DFT results

H-decorated V_Ga near the SiO2/polar-face GaN interface, d = 3.3 Å into GaN, interface 1: Ga-polar GaN(0001)/SiO2 by HSE06 hybrid DFT (remark: one site in one model; shallow levels aren't counted; the defect moves or rebonds away from this site) → thermodynamically stable charge state for E_F at the GaN valence band maximum 4 e, stable charge state at the CBM of GaN -2 e
interstitial O near the interface of Al2O3 on GaN(0001), 2.2 Å into the GaN from interface 1, the Ga face, (0001), of GaN against Al2O3, bonded to 4 Ga at charge +2, bonded to 3 Ga at charge -2 by HISS (remark: one site in one model; shallow levels aren't counted; includes a wider rearrangement of the stack; the defect moves or rebonds away from this site; its depth differs with its charge) → thermodynamically stable charge state for E_F at the GaN valence band maximum 2 e, stable charge state at the CBM of GaN -2 e
N-vacancy–2F complex near the interface of a Si3N4 overlayer on the polar GaN faces, d = 1.4 Å into GaN, interface 1: Ga-polar GaN(0001)/Si3N4 by HSE06 hybrid DFT (remark: one site in one model; shallow levels aren't counted; the defect moves or rebonds away from this site; a charge that is stable in HSE06 wasn't tried in r2SCAN) → thermodynamically stable charge state for E_F at the GaN valence band maximum 1 e, stable charge state at the CBM of GaN -1 e